{"formula": "Ga3Pt6Er", "sg": "R-3c, no. 167", "xc": "r2SCAN", "bulk modulus [GPa]": 178}
{"formula": "lithium nickel vanadate", "sg": "P4122, no. 91", "xc": "r2SCAN+U", "bulk modulus [GPa]": 135}
{"formula": "Sc3Y2O7", "sg": "C2/m, no. 12", "xc": "r2SCAN", "bulk modulus [GPa]": 185}
{"formula": "tetragonal CsN3", "sg": "I4/mcm", "observed": "bulk modulus 18 GPa", "xc": "r2SCAN+rVV10", "bulk modulus [GPa]": 21}
{"formula": "ordered ZrSe0.75S1.25", "sg": "R3m, no. 160", "xc": "r2SCAN+rVV10", "bulk modulus [GPa]": 45}
{"formula": "Al2FeLi3O6", "sg": "P43212, no. 96", "xc": "r2SCAN+U", "bulk modulus [GPa]": 95}
{"formula": "NaSiO4H3", "sg": "R-3, no. 148", "xc": "r2SCAN+rVV10", "bulk modulus [GPa]": 48}
{"formula": "gallium nitride", "sg": "Pbca, no. 61", "observed": "GaN (wurtzite, P63mc): bulk modulus 203 GPa", "xc": "r2SCAN", "bulk modulus [GPa]": 193}
{"formula": "Ca2LiIBr2ClF", "sg": "P-1, no. 2", "xc": "r2SCAN+rVV10", "bulk modulus [GPa]": 17}
{"formula": "lithium ditungstate", "sg": "P21/c, no. 14", "xc": "r2SCAN", "bulk modulus [GPa]": 47}
{"formula": "B2 GaCo", "sg": "Pm-3m, no. 221", "xc": "PBEsol", "bulk modulus [GPa]": 202}
{"formula": "Ca2PbF6", "sg": "P-6", "xc": "r2SCAN", "bulk modulus [GPa]": 95}